First-principles data

When Cl2O [I41/amd] is calculated with r2SCAN+D4, the E_f is 0.2 eV atom⁻¹.
We ran HSEsol on RbScCl3 [P63/mmc] and found that its E_f is -2.2 eV atom⁻¹.
When BiIrTe [Pmn2_1] is calculated with DFT (r2SCAN), the E_f is -0.3 eV atom⁻¹.
When cubic Laves phase YCo2 [Fd-3m] is calculated with DFT (r2SCAN), the E_f is -0.1 eV atom⁻¹.
When TiTcS2Br2 [Imm2] is calculated with r2SCAN+rVV10, the E_f is -1.2 eV atom⁻¹.
When KScS2 [R-3m] is calculated with DFT (r2SCAN), the E_f is -2.0 eV atom⁻¹.
Measurements on Se (amorphous, vitreous) find a formation enthalpy of 5 kJ/mol (298 K). When Se [R-3m] is calculated with DFT (PBE), the E_f is 0.2 eV atom⁻¹.
When CoSiP [Pmn2_1] (spin-paired calculation) is calculated with DFT (r2SCAN), the E_f is -0.3 eV atom⁻¹.